DFT results

* Al2CrS4 (Fd-3m): r2SCAN minimum Cr–S interatomic distance 2.36 Å, minimum Al–S interatomic distance 2.42 Å
* LaCoNi4 (Cmmm): r2SCAN minimum Co–Ni interatomic distance 2.39 Å, minimum La–Ni interatomic distance 2.87 Å
* Rb3K4AgF8 (C2/m): r2SCAN minimum Ag–F interatomic distance 2.55 Å, minimum K–F interatomic distance 2.63 Å, minimum Rb–F interatomic distance 2.74 Å
* BaAu4Sn6 (P-6m2): r2SCAN minimum Au–Sn interatomic distance 2.85 Å, minimum Ba–Au interatomic distance 3.53 Å
* C4H4N2O3 (P21/c): r²SCAN+rVV10 minimum H–N interatomic distance 1.02 Å, minimum C–H interatomic distance 1.09 Å, minimum C–O interatomic distance 1.22 Å
* NaAg2Np3S8 (R3m): r²SCAN+rVV10 minimum Ag–S interatomic distance 2.55 Å, minimum Na–S interatomic distance 2.64 Å, minimum Np–S interatomic distance 2.67 Å
* Sr2Ca6Pt (Fm-3m): r2SCAN minimum Ca–Pt interatomic distance 2.82 Å, minimum Sr–Ca interatomic distance 4.05 Å
* W3O8 (Pbam): r²SCAN+U minimum W–O interatomic distance 1.80 Å
* BaPuCl6 (R-3): r²SCAN+rVV10 minimum Pu–Cl interatomic distance 2.60 Å, minimum Ba–Cl interatomic distance 3.08 Å
* KAc(SO4)2 (P-1): r2SCAN minimum S–O interatomic distance 1.47 Å, minimum Ac–O interatomic distance 2.57 Å, minimum K–O interatomic distance 2.74 Å
* Li3ScTi2Se6 (C2/m): r2SCAN minimum Ti–Se interatomic distance 2.61 Å, minimum Sc–Se interatomic distance 2.69 Å, minimum Li–Se interatomic distance 2.71 Å
* SrTl (Pm-3m): r2SCAN minimum Sr–Tl interatomic distance 3.52 Å
* Na3Pa2PuTe6 (C2/m): r²SCAN+rVV10 minimum Pa–Te interatomic distance 3.12 Å, minimum Na–Te interatomic distance 3.17 Å, minimum Pu–Te interatomic distance 3.17 Å
* Li3ReH6 (Cmc21): r2SCAN minimum Re–H interatomic distance 1.71 Å, minimum Li–H interatomic distance 1.84 Å
* Nb2Pd9Te (P4/mmm): r2SCAN minimum Nb–Pd interatomic distance 2.67 Å, first-neighbor distance r(Pd–Pd) 2.75 Å, minimum Pd–Te interatomic distance 2.80 Å
* TlLa2CuS4 (Cmcm): r²SCAN+rVV10 minimum Cu–S interatomic distance 2.32 Å, minimum La–S interatomic distance 2.79 Å, minimum Tl–S interatomic distance 3.25 Å
* LaW2Si2C (P4/mmm): r2SCAN minimum W–C interatomic distance 2.11 Å, first-neighbor distance r(Si–Si) 2.46 Å, minimum La–C interatomic distance 2.75 Å
* Ba5Bi3O11 (Amm2): r2SCAN minimum Bi–O interatomic distance 2.08 Å, minimum Ba–O interatomic distance 2.41 Å
* V2Pd5Pt5 (C2/m): r2SCAN minimum V–Pt interatomic distance 2.67 Å, first-neighbor distance r(Pt–Pt) 2.68 Å, minimum Pd–Pt interatomic distance 2.71 Å, minimum V–Pd interatomic distance 2.71 Å
* Ti2S3 (Cc): r2SCAN minimum Ti–S interatomic distance 2.35 Å
* Mo3PdPtN (P213): r2SCAN minimum Mo–N interatomic distance 2.13 Å, minimum Pd–Pt interatomic distance 2.58 Å
* MgAgSn (F-43m): r2SCAN minimum Ag–Sn interatomic distance 2.81 Å, minimum Mg–Ag interatomic distance 2.81 Å
* RbCd3Cl7 (C2/m): r²SCAN+rVV10 minimum Cd–Cl interatomic distance 2.54 Å, minimum Rb–Cl interatomic distance 3.28 Å
* Zr3SiC2 (P63/mmc): r2SCAN minimum Zr–C interatomic distance 2.28 Å, minimum Zr–Si interatomic distance 2.85 Å
* Rh3Te2 (Ibam): r2SCAN minimum Rh–Te interatomic distance 2.55 Å
* Nb14ZnSn (P4/mmm): r2SCAN first-neighbor distance r(Nb–Nb) 2.80 Å, minimum Nb–Zn interatomic distance 2.86 Å, minimum Nb–Sn interatomic distance 2.93 Å
* Eu(BH4)2 (Pbcn): r2SCAN minimum B–H interatomic distance 1.22 Å, minimum Eu–H interatomic distance 2.46 Å
* CsBaMnO4 (Pnma): r²SCAN+U minimum Mn–O interatomic distance 1.69 Å, minimum Ba–O interatomic distance 2.71 Å, minimum Cs–O interatomic distance 2.99 Å
* Mg3MnRh4 (Pmmm): r2SCAN minimum Mn–Rh interatomic distance 2.60 Å, minimum Mg–Rh interatomic distance 2.66 Å
* TlCoFeF6 (P-1): r²SCAN+U minimum Fe–F interatomic distance 1.92 Å, minimum Co–F interatomic distance 1.99 Å, minimum Tl–F interatomic distance 2.63 Å
* Hf6AuSn2 (P-62m): r2SCAN minimum Hf–Au interatomic distance 2.73 Å, minimum Hf–Sn interatomic distance 2.95 Å
* Y3SnS6 (Cmc21): r2SCAN minimum Sn–S interatomic distance 2.52 Å, minimum Y–S interatomic distance 2.71 Å